SCAN+rVV10 gives a neutral H interstitial in Ca3AuIn3Ge2 (space group P31m) (27-atom cell, from the pure elements) (remark: doubtful: it includes the strain energy of another functional's geometry) a defect formation energy of 0.44 eV.

DFT (r2SCAN) predicts that the (100) surface of ZrAsS (space group Immm) (3.6 Å film) has a density of states within about 0.2 eV of the Fermi level of 0.130 states/eV per atom.

PET-OMat-S (machine-learned potential) gives CoHfSi2 (space group Cmcm) a bulk modulus of 165 GPa.

TASK predicts that Sb substituting for Te in MnTe (space group I-4m2) (1 in 16) (remark: doubtful) has a net spin moment of the cell of 1 μB.

DFT (PBEsol) predicts that the neutral Y self-interstitial (Y_{i}) in Al3Y3Zn2 (space group Cmcm) (48 atoms per supercell) has a density of states within about 0.4 eV of the Fermi level of 0.658 states/eV per atom.

LAK predicts that a neutral Al-on-Ga antisite (site 1 of 2) in InGa3Al4As8 (space group C2) (32-atom cell, from the pure elements) (remark: doubtful: it includes the strain energy of another functional's geometry) has a defect formation energy of -0.23 eV.

OFR2 gives an In dopant on an As site (InAs) in AsCu3S4 (space group P-43m) (1 of 4 replaced) a density of states within about 0.4 eV of the Fermi level of 0.442 states/eV per atom.

DFT (r2SCAN) gives Cu substituting for Ir in IrPt (space group P4/nmm) (1 in 16) (remark: doubtful: the average over energy may be far from the value at the Fermi level itself, and can even change the other way) a density of states within about 0.4 eV of the Fermi level of 1.055 states/eV per atom.

DFT (r2SCAN) predicts that the (0 1 0) facet of CCs (space group Pnma) (7.4-Å-thick slab) (remark: doubtful: the cells may differ in a second way, such as a distortion that only some of them made, so their differences needn't come from the stated change) has a theoretical band gap of 2.49 eV.

DFT (r2SCAN) gives perovskite FeO3Sr a density of states within about 0.4 eV of the Fermi level of 0.176 states/eV per atom, a spin polarisation near the Fermi level of 11.50 % and a largest spin moment on one atom of 3.291 μB. Experiment gives it an ordered moment of 2.7 μB (cubic perovskite, for Fe, spiral order, near-stoichiometric oxygen).

hybrid DFT (HSE06) predicts that the (10-10) surface of ScNi3Ga2 (space group P63/mmc) (7.0 Å film) has a density of states within about 0.2 eV of the Fermi level of 0.551 states/eV per atom.

DFT (PBEsol) predicts that the (1 0 0) facet of Au3Ti2 (space group P4/nmm) (6.7-Å-thick slab) has a work function of 4.15 eV.

BEEF-vdW predicts that the (1 0 0) facet of Ni4Pt7 (space group P-1) (13.6-Å-thick slab) has a density of states within about 0.2 eV of the Fermi level of 1.504 states/eV per atom, a spin polarisation near the Fermi level of -47.45 % and a largest spin moment on one atom of 0.849 μB.

DFT (r2SCAN) predicts that a neutral Se-on-Sb antisite (SeSb) (site 3 of 4) in a sheet of Bi2Sb4SeTe8 (30 atoms per supercell) (remark: doubtful) has a work function of 5.06 eV.

r2SCAN+D3(BJ) predicts that MoReS2Te2 (space group Cm) has an energy of formation of -0.45 eV per atom.

N12 gives Au2Mg4Zn (space group R-3m) a density of states within about 0.4 eV of the Fermi level of 0.310 states/eV per atom.

DFT (LDA) predicts that Ni2RuY3 (space group P4/mmm) has a density of states within about 0.2 eV of the Fermi level of 0.511 states/eV per atom.

DFT (PBEsol) gives the (1 0 0) facet of Al5NiPdSr (space group Imm2) (10.1-Å-thick slab) a density of states within about 0.2 eV of the Fermi level of 0.567 states/eV per atom.

SevenNet-l3i5 (machine-learned potential) gives F substituting for C (6-fold site) in Al6C3N2 (space group R-3m) (1 in 12) a substitution energy of -0.28 eV.

r2SCAN-L predicts that a neutral Te-on-In antisite (TeIn) in ordered InTe0.5Se0.5 (space group R-3m) (28 atoms per supercell) has a density of states within about 0.4 eV of the Fermi level of 0.450 states/eV per atom.

DFT (r2SCAN) gives a Cd dopant on an Al site (CdAl) (3-fold site) in D011 Al3Ni (1 of 24 replaced) a substitution energy of 1.10 eV.

HSE06@PBE gives a 2D sheet of ε-InSe (number of layers: 2) an ionization potential of 6.02 eV.

DFT (r2SCAN) predicts that Co6Ga5Ge (space group Cmmm) (remark: doubtful) has a bulk modulus of 188 GPa.

PBEsol+SOC gives the (0 1 0) facet of HfNiSi3Ti (space group Amm2) (3.7-Å-thick slab) a net moment of 0.30 μB per atom.

r2SCAN+rVV10 gives a Ta dopant on a Nb site (TaNb) in NbO4Sc (space group Pnc2) (1 of 8 replaced) a substitution energy of -0.68 eV.

DFT (r2SCAN) gives the neutral Si self-interstitial (Si_{i}) in LaMg2Si2 (space group P4/mmm) (40 atoms per supercell) a largest shift of a host atom of 0.814 Å.

hybrid DFT (HSE06) gives CaO5V2 (space group P21/m) a theoretical widest gap near the Fermi level of 3.377 eV, a theoretical gap between filled and empty levels of 3.377 eV and a largest spin moment on one atom of 0.774 μB.

DFT (r2SCAN) gives a neutral Ru vacancy (next to 8 Ru and 4 W) in W2Ru5Ir (space group I4/mmm) (32-atom cell, from the pure elements) a defect formation energy of 2.90 eV.

PBEsol+DMFT gives the (10-10) facet of Ge2Ru3Sc3Si (space group P-62m) (6.0-Å-thick slab) a largest lasting moment of a d shell in the paramagnet of 0.181 μB, a largest instantaneous moment of a d shell of 1.467 μB and a mass enhancement of the quasiparticles of 1.129.

r2SCAN+rVV10 gives the (1 0 0) facet of AlCo2Zr2 (space group P4/mbm) (6.9-Å-thick slab) a work function of 3.59 eV.

hybrid DFT (HSE06) predicts that a neutral vacant Mg site (VMg) in FeLiMgO3 (space group C2) (36-atom supercell, referenced to the pure elements) (remark: doubtful: it includes the strain energy of another functional's geometry) has a defect formation energy of 7.24 eV.

r2SCAN+D3(BJ)-ATM gives Mg3Pd2RhY3 (space group P-62m) a volume of 21.1 Å³ per atom.